Task: estimate the GW (G0W0 from r²SCAN) result for Cd₂Mn₂SSe₃ in P1 (-1.2% uniaxial deformation along [001]).
Answer: computed band gap 2.26 eV